First-principles data

With ωB97M-V//r2SCAN+rVV10, we obtain for the reaction O-H* + Ru(tmm)(CO)3 → O-Ru(CO)3(tmm·H)* (Ru(tmm)(CO)3 = tricarbonyl(trimethylenemethane)ruthenium) on hydroxylated monoclinic HfO2(-111), with 2.3 terminal OH and 2.3 bridging OH per nm² (1.31 nm² cell) (remark: r2SCAN+rVV10 missed its lab check on barriers; a lower path may exist; the reference surface relaxed to a lower form; the surface rearranged as it relaxed) a saddle-point energy relative to the isolated reactants of 0.65 eV. Calculations on the reaction Hf(MeCp)2Me2 → Hf(MeCp)Me2* + MeCp* (Hf(MeCp)2Me2 = dimethylbis(methylcyclopentadienyl)hafnium) on clean (100)-oriented TiN surface (1.78 nm² cell) with RPBE//r2SCAN+rVV10 (remark: not checked against measurements) yield a reaction energy from the separated reactants to the adsorbed products of 1.71 eV. Calculations on the reaction [C6H6N]* + Hf(MeCp)2Me2 → Me* + [C6H6N]Hf(MeCp)2Me* (Hf(MeCp)2Me2 = dimethylbis(methylcyclopentadienyl)hafnium) at a full inhibitor layer of aniline (bound by aniline → C6H6N* + ½ H2; 2.7 per nm²) on clean W(110) (1.48 nm² cell, gas at 10 Pa) with transition-state theory on rev-vdW-DF2//r2SCAN+rVV10 (remark: not checked against measurements; the product can fall back, so it assumes a further step that takes 1 s; with estimated vibrations) yield a log10 of the net turnover frequency in s⁻¹ at 150 °C, neglecting competing reactions of -4.9, a log10 of the net turnover frequency in s⁻¹ at 250 °C, neglecting competing reactions of -6.9 and a log10 of the net turnover frequency in s⁻¹ at 350 °C, neglecting competing reactions of -8.3. With RPBE//r2SCAN+rVV10, we obtain for the reaction C5H14NSi* → CH2* + C4H12NSi* at a full inhibitor layer of (dimethylamino)trimethylsilane (bound by SiMe3(NMe2) → SiC5H14N* + ½ H2; 1.9 per nm²) on clean Cu(110) (1.08 nm² cell) (remark: r2SCAN+rVV10 missed its lab check on layers' densities and losses; the saddle may be that of another motion) a ΔE‡ of 1.51 eV. With transition-state theory on rev-vdW-DF2//r2SCAN+rVV10, we obtain for the reaction Ru(tmm)(CO)3 → Ru(tmm)(CO)2* + CO* (Ru(tmm)(CO)3 = tricarbonyl(trimethylenemethane)ruthenium) at a full inhibitor layer of benzoic acid (bound by PhCOOH → C7H5O2* + ½ H2; 1.9 per nm²) on clean Ru(0001) (1.57 nm² cell, gas at 10 Pa) (remark: not checked against measurements; from a constrained structure, not a true saddle; the inhibitors move aside, over an unknown barrier; the top is only an upper limit; the top may be a constrained point on the way into the layer; with estimated vibrations) a log10 of the net turnover frequency in s⁻¹ at 150 °C, neglecting competing reactions of -17.6, a log10 of the net turnover frequency in s⁻¹ at 250 °C, neglecting competing reactions of -14.4 and a log10 of the net turnover frequency in s⁻¹ at 350 °C, neglecting competing reactions of -12.2. Calculations on tetrakis(ethylmethylamido)hafnium adsorbed on a-SiO2 substrate with 4.1 Si-CH3 sites per square nanometre (1.45 nm² cell) with ωB97M-V//r2SCAN+rVV10 (remark: not checked against measurements; one patch of a glass that a learned potential made; the slab may have a lower form) yield a non-dissociative adsorption energy (negative if bound) of -0.98 eV. With transition-state theory on optB88-vdW//r2SCAN+rVV10, we obtain for the reaction O-H* + WOCl4 → O-WOCl3* + HCl at a full inhibitor layer of (dimethylamino)trimethylsilane (bound by SiMe3(NMe2) + H* → SiC3H9* + C2H7N; 2.7 per nm²) on amorphous Al2O3 with 7.2 OH/nm² (1.11 nm² cell, gas at 10 Pa) (remark: not checked against measurements; one patch of a glass that a learned potential made; the slab has a lower form; with estimated vibrations) an Arrhenius activation energy E_a with the adsorbed state as initial state, T = 400 °C of 1.17 eV, a log10(k/s⁻¹) from the adsorbed state at 400 °C of 3.2, a decadic logarithm of the reverse reaction rate constant, k in s⁻¹, at 400 °C of 10.0 and a log10 of the reaction probability per surface collision at 400 °C of -8.0.